Calculations on Fd-3m LaMg2(110) on Fm-3m Cu(110) with r2SCAN+rVV10 yield a work of separation of 2.67 J/m², a shortest distance across of 2.52 Å and a contact potential of -1.37 eV.
With r2SCAN+rVV10 with HSE06 band edges, we obtain for a R3̄m Th₃N₄(0001)/C2/m HgCdO₂(111̄) heterostructure a valence offset (film less substrate) of 1.43 eV and a conduction offset (film less substrate) of 1.81 eV.